Calculated properties

A surface Ni atom (bonded to 9 Ni, and to Cl of the adsorbate; level with the adsorbate-free surface's top heavy atom; one of 3 alike) beside the adsorbed product of the step MoO2Cl2 → MoO2Cl* + Cl* on clean Ni(111) (1.20 nm⁻² coverage) was studied in RPBE ΔSCF on r2SCAN+rVV10 geometries (remark: its lab check passed, but had no case like this; its calibration, in a metal, may not carry over; the product may have lower forms; about the mean of a spin-split line), where its binding energy of the Ni 2p3/2 photoemission line (zero at the Fermi level, calibrated using one measured line) equals 851.83 eV.